crystal, system, theory, remark, energy of the final state relative to the neutral dangling bond alone and H2 in the gas [eV]
"near-interface Ga dangling bond backed by three N, Al2SiO5 on GaN(0001)", "0.9 Å into the GaN from interface 1, the Ga face, (0001), of GaN against Al2SiO5, total charge 0, reaction: among the atoms of Ga• + H2, a step that breaks H-H and forms Ga-H", HISS, "one path at one site in one model; the end was held apart, and is no minimum; not checked against measurements", 1.49